First-principles data

r²SCAN+rVV10 run on Hf(OiPr)4 adsorbed on amorphous Al2O3 with 7.2 OH per nm², coverage 0.45 per nm², intact (remark: one small patch, and a learned potential made the glass; the surface is metastable, as it has a lower form) finished: net Bader charge of the adsorbate = -0.08 e, vacuum-level change caused by the adsorbate = -0.22 eV
rev-vdW-DF2 run on SiF3 on Co/Si-terminated CoSi(100) finished: net Bader charge of the adsorbate = -0.12 e, adsorption-induced work function shift Δφ for a surface area of 1.17 nm² per adsorbate = 0.89 eV, ω_max of the adsorbate (harmonic) = 850 1/cm